## In-Ga-Zn oxide (amorphous, 1:1:2 metal atomic ratio), defect-free, melt-quenched sample 5
HSE06 ΔSCF on r2SCAN geometries results
remark: such values missed their lab check; a learned potential made the glass
Δ(ΔBE) vs. crystalline In₂O₃ (mean O 1s BE minus mean In 3d BE): 0.19 eV
change in the site-averaged binding-energy spacing ΔE_B(O 1s − Ga 2p) on going from crystalline β-Ga₂O₃ to the sample: -0.26 eV
Δ(ΔBE) vs. crystalline ZnO (mean O 1s BE minus mean Zn 2p BE): -0.30 eV

## NiSi(010) (clean surface, Pnma indexing, b = shortest axis), surface Si atom (bonded to 4 Ni and Si, and to Cl of the adsorbate; level with the adsorbate-free surface's top heavy atom) beside intact adsorbed BCl3, adsorbed at an areal density of 0.89/nm²
r2SCAN on r2SCAN+rVV10 geometries results
remark: the thin slab distorts; the surface is metastable, as it has a lower form; at best metastable, as a reacted form is lower
ground-state Bader charge of Si: 0.69 e
Q_Bader of Si (final state, incl. core-hole charge): -0.08 e

## the reaction Sc(CH3NC(CH3)NCH2)(Me-amd)2* → Sc(Me-amd)2* + CH3NC(CH3)NCH2* on Sc/Si-terminated ScSi(010) (axes c < a < b), Me-amd: N,N'-dimethylacetamidinate
harmonic transition-state theory on rev-vdW-DF2 results
remark: this method missed its lab check on barriers; the program warned about an electronic state
base-10 logarithm of the forward reaction rate constant in s⁻¹ at 200 °C: 4.2
base-10 logarithm of the forward reaction rate constant in s⁻¹ at 300 °C: 5.5
base-10 logarithm of the forward reaction rate constant in s⁻¹ at 400 °C: 6.4
log₁₀(k_−1/s⁻¹), reverse step, per site with θ = 1 for each reacting adsorbate, T = 300 °C: 1.8

## Sb adatom on a freestanding 2H-MoTe₂ monolayer
DFT-HSE06 results
remark: not checked against measurements
uncharged defect formation energy with solid antimony as the reservoir: 2.41 eV